Q: What does MACE-MPA-0+D3(BJ) (machine-learned potential) give for CaVZnF6 in P312?
A: The minimum optical phonon frequency ω_min at the Γ point (imaginary modes negative) is 112.2 1/cm.

Q: What does TASK give for Zn2PbSiSbP3 in P1 (remark: doubtful: the gap is so narrow that the bands may be inverted)?
A: The directionally averaged hole effective mass (harmonic mean) is 0.168 mₑ.

Q: What does hybrid DFT (HSE06) give for ZnGa4P4S in R3m?
A: The computed minimum direct band gap is 2.425 eV.

Task: estimate the PET-MAD-S 1.6+D3(BJ) (machine-learned potential) result for BAl4As4Sb in Imm2 (remark: without LO-TO splitting).
Answer: ω_max(Γ) 568 1/cm

Task: estimate the LDA (VWN) result for VTaGe4 in C2/m (at 5 GPa).
Answer: D(E) averaged from about 0.2 eV below to about 0.2 eV above E_F 0.347 states/eV per atom

Task: estimate the SevenNet-0 (machine-learned potential) result for Cs4RbCuO2Te in P4/mmm.
Answer: volume 37.7 Å^3/atom

Task: estimate the DFT (PBEsol) result for WRuCoNi in Pmmm.
Answer: Poisson's ratio (Hill) 0.282, polycrystalline longitudinal sound velocity 6.093 km/s, v_t (polycrystal) 3.356 km/s and Debye temperature Θ_D from the average sound velocity 482.8 K

Q: What does DFT-LDA give for Sr2Sn4Te5S in C2/m?
A: The volume is 31.1 Å^3/atom.

Q: What does hybrid DFT (HSE06) give for Rh10NiPt in I4/mmm (remark: doubtful)?
A: The heat of formation is -0.04 eV atom⁻¹.

Q: What does GW (G₀W₀@PBE) give for SiSn in I212121?
A: The computed minimum direct band gap is 0.645 eV.

Task: estimate the hybrid DFT (HSE06) result for Nb2Ta3 in C2/m (on the lattice of Nb2Mo3).
Answer: D(E) averaged from about 0.2 eV below to about 0.2 eV above E_F 0.992 states/eV per atom

Q: What does DFT (r2SCAN) give for RbBa2TaO5 in Immm (-0.8% biaxial strain in the (010) plane) (remark: doubtful: two programs disagree under PBEsol)?
A: The static ε_r is 26.4.

Q: What does r2SCAN+rVV10 give for ScCu4In in F-43m (+1.6% uniaxial strain along [001])?
A: The volume is 14.3 Å^3/atom.

Q: What does AM05 give for MgHf3N4 in Pm-3m?
A: The volume is 11.1 Å^3/atom.

Task: estimate the optB88-vdW result for Hf2GaAl3 in R-3m.
Answer: volume 17.1 Å^3/atom

Task: estimate the HSE06+D3 result for HfS3 in P2_1/m (+3% uniaxial strain along [100], other dimensions held).
Answer: minimum optical phonon frequency ω_min at the Γ point (imaginary modes negative) 62.54 1/cm